- theta-Al2O3 (C2/m), vacancy of Al next to interstitial H, charge +1, spin 3/2, on the Al site with 4 O at a mean 1.77 Å, about Cs symmetry, nucleus: H with 1 O at 0.96 Å, part of the defect, 6.31 Å from the atom with the most spin: HSE principal ¹H hyperfine value (smallest in size) -0.53 MHz, principal ¹H hyperfine value (middle in size) -1.23 MHz, principal ¹H hyperfine value (largest in size) 1.71 MHz